{"compound": "gas-phase reaction TeCl(NiPr2) → TeCl + NiPr2", "method": "a collision-limit estimate on r2SCAN-D4//PBE0-D3(BJ)", "remark": "not checked against measurements; spin-orbit coupling is treated only roughly", "log10 of an upper bound on the high-pressure rate constant in s⁻¹ at 200 °C": -0.5, "log10 of an upper bound on the high-pressure rate constant in s⁻¹ at 300 °C": 2.9, "log10 of an upper bound on the high-pressure rate constant in s⁻¹ at 400 °C": 5.2}
{"compound": "gas-phase reaction Hf(NCO)(OMe)3 → Hf(OMe)3 + NCO", "method": "a collision-limit estimate on r2SCAN-D4//PBE0-D3(BJ)", "remark": "not checked against measurements", "log10 of an upper bound on the high-pressure rate constant in s⁻¹ at 200 °C": -35.9, "log10 of an upper bound on the high-pressure rate constant in s⁻¹ at 300 °C": -26.0, "log10 of an upper bound on the high-pressure rate constant in s⁻¹ at 400 °C": -19.0}
{"compound": "the gas-phase reaction SiCpMe3 → SiCpMe2 + Me", "method": "a collision-limit estimate on PBE0-D3(BJ)", "remark": "not checked against measurements", "log10 of an upper bound on the high-pressure rate constant in s⁻¹ at 200 °C": -22.1, "log10 of an upper bound on the high-pressure rate constant in s⁻¹ at 300 °C": -15.0, "log10 of an upper bound on the high-pressure rate constant in s⁻¹ at 400 °C": -10.0}
{"compound": "gas-phase reaction GeCp2 → GeCp + Cp", "method": "a collision-limit estimate on ωB97M-V//PBE0-D3(BJ)", "remark": "not checked against measurements", "log10 of an upper bound on the high-pressure rate constant in s⁻¹ at 200 °C": -10.3, "log10 of an upper bound on the high-pressure rate constant in s⁻¹ at 300 °C": -5.1, "log10 of an upper bound on the high-pressure rate constant in s⁻¹ at 400 °C": -1.4}
{"compound": "gas-phase reaction Ge(Me-amd)2 → Ge(Me-amd) + Me-amd", "system": "Me-amd: N,N'-dimethylacetamidinato", "method": "a collision-limit estimate on PBE0-D3(BJ)", "remark": "not checked against measurements", "log10 of an upper bound on the high-pressure rate constant in s⁻¹ at 200 °C": -10.8, "log10 of an upper bound on the high-pressure rate constant in s⁻¹ at 300 °C": -5.2, "log10 of an upper bound on the high-pressure rate constant in s⁻¹ at 400 °C": -1.3}
{"compound": "gas-phase reaction SnHMe3 → SnHMe2 + Me", "method": "a collision-limit estimate on CCSD(T)//PBE0-D3(BJ)", "remark": "not checked against measurements", "log10 of an upper bound on the high-pressure rate constant in s⁻¹ at 200 °C": -13.7, "log10 of an upper bound on the high-pressure rate constant in s⁻¹ at 300 °C": -8.1, "log10 of an upper bound on the high-pressure rate constant in s⁻¹ at 400 °C": -4.1}
{"compound": "the gas-phase reaction GeF3Cl → GeF2Cl + F", "method": "a collision-limit estimate on CCSD(T)//PBE0-D3(BJ)", "remark": "not checked against measurements", "log10 of an upper bound on the high-pressure rate constant in s⁻¹ at 200 °C": -39.4, "log10 of an upper bound on the high-pressure rate constant in s⁻¹ at 300 °C": -29.4, "log10 of an upper bound on the high-pressure rate constant in s⁻¹ at 400 °C": -22.4}
{"compound": "the gas-phase reaction TiCp2Br2 → TiCp2Br + Br", "method": "a collision-limit estimate on CCSD(T)//PBE0-D3(BJ)", "remark": "not checked against measurements", "log10 of an upper bound on the high-pressure rate constant in s⁻¹ at 200 °C": -11.5, "log10 of an upper bound on the high-pressure rate constant in s⁻¹ at 300 °C": -6.5, "log10 of an upper bound on the high-pressure rate constant in s⁻¹ at 400 °C": -2.9}
{"compound": "the gas-phase reaction TiPh(NMe2)3 → Ti(NMe2)3 + Ph", "method": "a collision-limit estimate on ωB97M(2)//PBE0-D3(BJ)", "remark": "not checked against measurements", "log10 of an upper bound on the high-pressure rate constant in s⁻¹ at 200 °C": -17.5, "log10 of an upper bound on the high-pressure rate constant in s⁻¹ at 300 °C": -11.1, "log10 of an upper bound on the high-pressure rate constant in s⁻¹ at 400 °C": -6.6}
{"compound": "gas-phase reaction [Zn(SH)2]2 → 2 Zn(SH)2", "method": "a collision-limit estimate on ωB97M-V//PBE0-D3(BJ)", "remark": "not checked against measurements", "log10 of an upper bound on the high-pressure rate constant in s⁻¹ at 200 °C": 7.9, "log10 of an upper bound on the high-pressure rate constant in s⁻¹ at 300 °C": 9.8, "log10 of an upper bound on the high-pressure rate constant in s⁻¹ at 400 °C": 11.1}
{"compound": "gas-phase reaction [AgMe]2 → 2 AgMe", "method": "a collision-limit estimate on ωB97M(2)//PBE0-D3(BJ)", "remark": "not checked against measurements", "log10 of an upper bound on the high-pressure rate constant in s⁻¹ at 200 °C": 6.3, "log10 of an upper bound on the high-pressure rate constant in s⁻¹ at 300 °C": 7.9, "log10 of an upper bound on the high-pressure rate constant in s⁻¹ at 400 °C": 9.1}
{"compound": "the gas-phase reaction ZnCl2(SMe2) → ZnCl2 + Me2S", "method": "a collision-limit estimate on CCSD(T)//PBE0-D3(BJ)", "remark": "not checked against measurements", "log10 of an upper bound on the high-pressure rate constant in s⁻¹ at 200 °C": 8.4, "log10 of an upper bound on the high-pressure rate constant in s⁻¹ at 300 °C": 9.8, "log10 of an upper bound on the high-pressure rate constant in s⁻¹ at 400 °C": 10.8}
{"compound": "gas-phase reaction ZrF3Cl → ZrF2Cl + F", "method": "a collision-limit estimate on ωB97M-V//PBE0-D3(BJ)", "remark": "not checked against measurements", "log10 of an upper bound on the high-pressure rate constant in s⁻¹ at 200 °C": -53.5, "log10 of an upper bound on the high-pressure rate constant in s⁻¹ at 300 °C": -41.2, "log10 of an upper bound on the high-pressure rate constant in s⁻¹ at 400 °C": -32.5}
{"compound": "the gas-phase reaction Nb(NtBu)(OEt)3 → Nb(NtBu)(OEt)2 + OEt", "method": "a collision-limit estimate on r2SCAN-D4//PBE0-D3(BJ)", "remark": "not checked against measurements", "log10 of an upper bound on the high-pressure rate constant in s⁻¹ at 200 °C": -26.5, "log10 of an upper bound on the high-pressure rate constant in s⁻¹ at 300 °C": -18.2, "log10 of an upper bound on the high-pressure rate constant in s⁻¹ at 400 °C": -12.4}
{"compound": "the gas-phase reaction Li(mmp) → Li + mmp", "system": "mmp: 1-methoxy-2-methyl-2-propoxo", "method": "a collision-limit estimate on ωB97M(2)//PBE0-D3(BJ)", "remark": "not checked against measurements", "log10 of an upper bound on the high-pressure rate constant in s⁻¹ at 200 °C": -28.9, "log10 of an upper bound on the high-pressure rate constant in s⁻¹ at 300 °C": -20.9, "log10 of an upper bound on the high-pressure rate constant in s⁻¹ at 400 °C": -15.3}
{"compound": "the gas-phase reaction Mg(SiH3)Cl → MgCl + SiH3", "method": "a collision-limit estimate on ωB97M-V//PBE0-D3(BJ)", "remark": "not checked against measurements", "log10 of an upper bound on the high-pressure rate constant in s⁻¹ at 200 °C": -10.8, "log10 of an upper bound on the high-pressure rate constant in s⁻¹ at 300 °C": -5.9, "log10 of an upper bound on the high-pressure rate constant in s⁻¹ at 400 °C": -2.5}